{"compound": "wurtzite-structure GaN with an overall cation-site Sc fraction of 25% and the dopants placed only in every other basal plane", "system": "stress-free, Ga36Sc12N48 cell, single domain", "method": "r2SCAN+rVV10", "remark": "not checked against measurements", "piezoelectric constant e33 [C/m²]": 1.19, "piezoelectric constant e31 [C/m²]": -0.44, "piezoelectric constant e15 [C/m²]": -0.31, "piezoelectric constant e31,f of a clamped film [C/m²]": -0.91}
{"compound": "La,Gd-codoped polar orthorhombic (Pca2_1) Hf₀.₅Zr₀.₅O₂ with La on 3.12% and Gd on 3.12% of the cation sites and compensating vacancies on 1.56% of the O sites", "system": "stress-free, one quasi-random Hf15Zr15LaGdO63 cell, single domain, axis 1 the long one and 3 along the polarization as counted from fluorite", "method": "DFT-PBEsol", "remark": "not checked against measurements", "piezoelectric constant e33 [C/m²]": -1.50, "piezoelectric constant e31 [C/m²]": -1.37, "piezoelectric constant e32 [C/m²]": -1.67, "piezoelectric constant e15 [C/m²]": -0.21, "piezoelectric constant e24 [C/m²]": 0.68}
{"compound": "La/Ta co-substituted Pca2₁ Hf₀.₅Zr₀.₅O₂ (La on 3.12% of cation sites, Ta on 3.12% of cation sites)", "system": "stress-free, one quasi-random Hf15Zr15LaTaO64 cell, single domain, axis 1 the long one and 3 along the polarization as counted from fluorite", "method": "r2SCAN+rVV10", "remark": "not checked against measurements", "piezoelectric constant e33 [C/m²]": -1.66, "piezoelectric constant e31 [C/m²]": -1.86, "piezoelectric constant e32 [C/m²]": -1.68, "piezoelectric constant e15 [C/m²]": -0.26, "piezoelectric constant e24 [C/m²]": 0.71}
{"compound": "wurtzite AlN with Zn on 16.7% of the cation sites and Hf on 16.7% of the cation sites", "system": "(0001) film at -1% biaxial strain, one quasi-random Al32Zn8Hf8N48 cell, single domain", "method": "r2SCAN+rVV10", "remark": "not checked against measurements", "piezoelectric constant e33 [C/m²]": 1.86, "piezoelectric constant e31 [C/m²]": -0.70, "piezoelectric constant e15 [C/m²]": -0.38, "piezoelectric constant e31,f of a clamped film [C/m²]": -1.51}
{"compound": "polar orthorhombic (Pca21) ZrO2 with Y on 3.12% of the cation sites, Sc on 3.12% of the cation sites and compensating vacancies on 1.56% of the O sites", "system": "stress-free, one quasi-random Zr30YScO63 cell, single domain, axis 1 the long one and 3 along the polarization as counted from fluorite", "method": "DFT (LDA)", "remark": "not checked against measurements", "piezoelectric constant e33 [C/m²]": -1.60, "piezoelectric constant e31 [C/m²]": -0.88, "piezoelectric constant e32 [C/m²]": -1.51, "piezoelectric constant e15 [C/m²]": -0.12, "piezoelectric constant e24 [C/m²]": 0.78}
{"compound": "Y,Ti-codoped polar orthorhombic (Pca2_1) ZrO₂ with Y on 12.5% and Ti on 6.25% of the cation sites and compensating vacancies on 3.12% of the O sites", "system": "stress-free, one quasi-random Zr26Y4Ti2O62 cell, single domain, axis 1 the long one and 3 along the polarization as counted from fluorite", "method": "DFT (LDA)", "remark": "not checked against measurements; the polar phase is strongly distorted", "piezoelectric constant e33 [C/m²]": -0.53, "piezoelectric constant e31 [C/m²]": 0.18, "piezoelectric constant e32 [C/m²]": -0.47, "piezoelectric constant e15 [C/m²]": 0.13, "piezoelectric constant e24 [C/m²]": 0.90}
{"compound": "HfO₂ (Pca2₁)", "system": "(011) film at -1% biaxial strain, single domain, axis 1 the long one and 3 along the polarization as counted from fluorite", "method": "DFT (LDA)", "remark": "not checked against measurements", "piezoelectric constant e33 [C/m²]": -1.50, "piezoelectric constant e31 [C/m²]": -1.02, "piezoelectric constant e32 [C/m²]": -1.29, "piezoelectric constant e15 [C/m²]": -0.08, "piezoelectric constant e24 [C/m²]": 0.77}
{"compound": "w-GaN:Y with Y at 16.7% of cation sites", "system": "(0001) film at -3% biaxial strain, one quasi-random Ga40Y8N48 cell, single domain", "method": "DFT-PBEsol", "remark": "not checked against measurements", "piezoelectric constant e33 [C/m²]": 0.65, "piezoelectric constant e31 [C/m²]": -0.71, "piezoelectric constant e15 [C/m²]": -0.56, "piezoelectric constant e31,f of a clamped film [C/m²]": -0.96}